According to HSE06 band edges on the r²SCAN+rVV10 line-up, a short-circuited Pd(111)/wurtzite Zn0.67Mg0.33O(0001)/Pd(111) capacitor (monodomain ferroelectric 8 cation layers thick, fcc Pd strained to be commensurate with it, less abundant cation ordered into zigzag chains, sharp interfaces) (remark: this method missed its lab check; sensitive to spin) has an n-type SBH (polarization away from the interface) of 1.08 eV, an electron barrier height for polarization directed toward the interface of 1.24 eV, a φBp at the interface where P points from the electrode into the film of 2.37 eV and a hole injection barrier at the electrode to which the polarization points of 2.22 eV.

At the RPBE on r²SCAN+rVV10 geometries level, the short-circuited WN(0001)/Pca2_1-ZrO2(001)/WN(0001) heterostructure with each electrode terminated by its N plane (single-domain slab with 8 cation planes, WN in the NiAs structure strained to fit it, atomically abrupt interfaces, polarization measured from the cubic fluorite structure) (remark: the same calculation in HSE06 missed its lab check; the electrode is strained by up to 6.8%; an electrode reconstructed) shows an n-type SBH (polarization away from the interface) of 0.94 eV, an electron barrier height for polarization directed toward the interface of 2.95 eV and a hole injection barrier at the electrode to which the polarization points of 1.03 eV.